crystal	symmetry	system	theory	result
Cr2FeRuN	P4/mmm	+2% biaxial strain in the (110) plane	PBEsol	volume 10.7 Å³ per atom
Hg4SeTe3	P-4m2	-	HSE03	calculated band gap 0.00 eV
Cr$_{3}$ZrN$_{4}$	Cmmm	-	PET-OMat-S (machine-learned potential)	bulk modulus 210 GPa
AlGa$_{2}$PAs$_{2}$	I$\bar{4}$m2	-3.6% biaxial strain in the (100) plane	PBEsol	volume 20.8 Å³ per atom